DFT results

DFT-PBEsol run on Hf₂Zr₄CB₅ in P3m1, no. 156, -1% uniaxial strain along [0001] finished: average volume per atom = 14 Å³ per atom